Simulation summary

Task: estimate the r2SCAN+rVV10 result for the reaction Se-Se + H2 → Se-H + H-Se of one molecule with one Se-Se bond in GeSe2 with an amorphous structure (at one 2.34 Å bond picked as typical, with the attacked Se bonded to 1 Se and 1 Ge, and the leaving Se to 1 Se and 1 Ge at an angle of 102° to the bond, with the molecule beside it, before it reacts) (remark: a learned potential made the glass).
Answer: distance from the attacked Se to the leaving Se 2.35 Å, distance from the attacked Se to the molecule's attacking H 2.77 Å, distance from the molecule's attacking H to the transferred H 0.75 Å and distance from the leaving Se to the transferred H 3.45 Å